melt-quenched amorphous InGaZnO4 (quench rate 3 K/ps), O atom (bonded to 2 In, 1 Ga and 1 Zn; 2.82 Å from the defect) at an O vacancy (charge 0; the missing O was bonded to 1 In and 2 Ga; nearest metals Ga at 1.5 Å, Ga at 1.7 Å, In at 2.4 Å, In at 3.2 Å and Ga at 3.6 Å) by HSE06 on r2SCAN geometries (remark: such values missed their lab check; a learned potential made the glass) → quadrupole coupling C_Q of ¹⁷O 2.08 MHz